## LiCa2C3H (P4/mbm)
DFT-HSE06 results
electronic dielectric constant: 5.98
index of refraction (n): 2.45
birefringence: 0.257
sub-bandgap reflectance: 0.176
αel: 12.9 Å³ per formula unit